Calculated properties

At the DFT-PBEsol level, tin on the Co sublattice at the Σ11 (113)[1-10] symmetric tilt grain boundary in fluorite CoSi2 (solute coverage of 1.07 nm⁻²) (remark: not checked against measurements) shows a ΔE_seg, most stable site, referenced to the like site in bulk CoSi2 (negative for binding) of -0.80 eV.